Computed values

Crystal; Symmetry; System; Theory; Remark; Result; observed
CsH2PO4; P21; -; DFT (r2SCAN); -; "electronic permittivity 2.31; ionic permittivity 3.46; refractive index 1.52; birefringence 0.025; reflectance below the gap 0.043; electronic polarisability 8.53 Å³ per formula unit"; CsH2PO4 (P21/m): refractive index = 1.508 (at 589 nm, least principal value, optical microscopy)
lanthanum zinc nitride LaZn₃N₃; P6₃/mmc; -; DFT (r2SCAN); without LO-TO splitting; top optical phonon 663 cm⁻¹; -
BaFeTeO₆; P312; -; r2SCAN+U; Force constants that were fitted to randomly displaced supercells do give a clearly imaginary mode, which these waves may have missed; "rms displacement along one axis at 298 K (Ba) 0.099 Å; rms displacement along one axis at 298 K (Fe) 0.081 Å; rms displacement along one axis at 298 K (Te) 0.076 Å; rms displacement along one axis at 298 K (O) 0.101 Å"; -
SrBiFeTiO₆; R3; temp. 300 K; r2SCAN+U; -; "frequency below which heat is carried in 100 nm grains (50%) 60 cm-1; frequency below which heat is carried in 100 nm grains (90%) 248 cm-1"; -
zirconium palladium arsenide Zr₃Pd₄As₄; Pm; conduction electrons; HSE06 + SOC; -; "Seebeck coefficient at 600 K (doping 1e+18 per cm³) -4 μV/K; Seebeck coefficient at 600 K (doping 1e+19 per cm³) -4 μV/K; Seebeck coefficient at 600 K (doping 1e+20 per cm³) -7 μV/K; Seebeck coefficient at 600 K (doping 1e+21 per cm³) -23 μV/K"; -
ordered Cd₀.₂₅Zn₀.₇₅Se; P4̄m2; holes; HSE06 + SOC; -; "Seebeck coefficient at 900 K (doping 1e+18 per cm³) 661 μV/K; Seebeck coefficient at 900 K (doping 1e+19 per cm³) 464 μV/K; Seebeck coefficient at 900 K (doping 1e+20 per cm³) 272 μV/K; Seebeck coefficient at 900 K (doping 1e+21 per cm³) 111 μV/K"; -
YNiSb; F-43m; electrons; HSE06 + SOC; -; "Seebeck coefficient at 600 K (doping 1e+18 per cm³) -78 μV/K; Seebeck coefficient at 600 K (doping 1e+19 per cm³) -414 μV/K; Seebeck coefficient at 600 K (doping 1e+20 per cm³) -267 μV/K; Seebeck coefficient at 600 K (doping 1e+21 per cm³) -93 μV/K"; -
PrBi₂O₄I; P4/mmm; -; DFT (r2SCAN); -; "highest phonon frequency 531 cm-1; mean phonon frequency 236 cm-1; Debye temperature of the mean phonon frequency 453 K; widest phonon gap 0 cm-1; zero point energy 43.9 meV/atom; isochoric specific heat at 298 K 0.232 J/(g K)"; -
strontium hafnium zirconium oxide Sr₄Hf₃ZrO₁₂; P1̄; conduction electrons; HSE06 + SOC; -; "Seebeck coefficient at 300 K (doping 1e+18 per cm³) -472 μV/K; Seebeck coefficient at 300 K (doping 1e+19 per cm³) -283 μV/K; Seebeck coefficient at 300 K (doping 1e+20 per cm³) -140 μV/K; Seebeck coefficient at 300 K (doping 1e+21 per cm³) -54 μV/K"; -
Ca₄As₂S; I4̄2d; temp. 600 K; DFT (r2SCAN); -; "cubic forces at classical thermal displacements percent of harmonic 24; four phonon percent of heat carrying phonons scattering 26; tunnelling percent of conductivity 38"; -
barium nitride BaN; C2/m; -; r2SCAN+rVV10 and HSE06; -; highest polar longitudinal frequency 433 cm-1; -
MgZn2WN4; I-42m; at 300 K; DFT (r2SCAN); -; "lattice thermal conductivity (a) 37 W/(m K); lattice thermal conductivity (b) 37 W/(m K); lattice thermal conductivity (c) 41 W/(m K)"; -
YRhSi; Pnma; -; DFT (r2SCAN); -; "rms displacement at 298 K (Y, a) 0.073 Å; rms displacement at 298 K (Y, b) 0.078 Å; rms displacement at 298 K (Y, c) 0.075 Å; rms displacement at 298 K (Rh, a) 0.073 Å; rms displacement at 298 K (Rh, b) 0.070 Å; rms displacement at 298 K (Rh, c) 0.078 Å"; -
Na₃BS₃; C2/c; -; DFT (r2SCAN); -; "nearest neighbours (B–S) 1.83 Å; nearest neighbours (Na–S) 2.77 Å"; -
AgInGeSe₄; I4̄; -; r2SCAN+rVV10; -; "rms displacement at 298 K (Ag, c) 0.162 Å; rms displacement at 298 K (Ag, perpendicular to c) 0.153 Å; rms displacement at 298 K (In, c) 0.116 Å; rms displacement at 298 K (In, perpendicular to c) 0.123 Å; rms displacement at 298 K (Ge, c) 0.104 Å; rms displacement at 298 K (Ge, perpendicular to c) 0.105 Å"; -
RuB2-type OsB₂; -; -; HSE06 + SOC; -; "undoped carriers of each sign (300 K) 4.1e+21 per cm³; undoped carriers of each sign (600 K) 4.1e+21 per cm³; undoped carriers of each sign (900 K) 4.2e+21 per cm³"; -
Bi₂O₂Se; I4/mmm; O 1s core-level photoemission; hybrid DFT (HSE06); -; binding energy from the valence band top 528.05 eV; -
ordered Ba₀.₅Ca₀.₅O₂; P1̄; conduction electrons; HSE06 + SOC; -; "Seebeck coefficient at 600 K (doping 1e+18 per cm³) -567 μV/K; Seebeck coefficient at 600 K (doping 1e+19 per cm³) -370 μV/K; Seebeck coefficient at 600 K (doping 1e+20 per cm³) -185 μV/K; Seebeck coefficient at 600 K (doping 1e+21 per cm³) -67 μV/K"; -
BaBiO(AsO₄); P1̄; temp. 300 K; DFT (r2SCAN); -; "frequency below which heat is carried in 100 nm grains (50%) 42 cm-1; frequency below which heat is carried in 100 nm grains (90%) 347 cm-1"; -
strontium niobium vanadium oxide SrNb₂V₂O₁₁; Cm; O 1s core-level photoemission, reference: IrO2, in space group 136; DFT (r2SCAN); -; "binding energy from the valence band top 527.84 eV; binding energy shift -2.16 eV; initial state part of the shift -3.34 eV; screening part of the shift 1.18 eV"; -
wurtzite-stannite Cu₂ZnGeS₄; -; -; DFT (r2SCAN); signs depend on the cell's orientation; "Pockels coefficient (r33) -3.90 pm/V; Pockels coefficient (r23) 1.75 pm/V; Pockels coefficient (r42) 1.12 pm/V; Pockels coefficient (r51) 0.43 pm/V; Pockels coefficient (r13) 0.10 pm/V"; -
jadeite (NaAlSi2O6); C2/c; at 600 K; DFT (r2SCAN); -; "lattice thermal conductivity 4.7 W/(m K); isotopically pure lattice thermal conductivity 4.7 W/(m K); lattice thermal conductivity in 100 nm grains 4.0 W/(m K); lattice thermal diffusivity 1.3 mm²/s; isochoric heat capacity 3.56 MJ/(m³ K); heat capacity weighted anharmonic linewidth percent of frequency 3.1"; -
indium aluminum oxide InAlO₃; Pnma; conduction electrons; HSE06 + SOC; -; "highest power factor over relaxation time (300 K) 2.3 ×10¹⁰ W/(m K² s); highest power factor over relaxation time (600 K) 6.3 ×10¹⁰ W/(m K² s); highest power factor over relaxation time (900 K) 11 ×10¹⁰ W/(m K² s)"; -
Au₃SbS₃; R3c; conduction electrons; HSE06 + SOC; -; "Seebeck coefficient at 300 K (doping 1e+18 per cm³) -530 μV/K; Seebeck coefficient at 300 K (doping 1e+19 per cm³) -334 μV/K; Seebeck coefficient at 300 K (doping 1e+20 per cm³) -155 μV/K; Seebeck coefficient at 300 K (doping 1e+21 per cm³) -38 μV/K"; -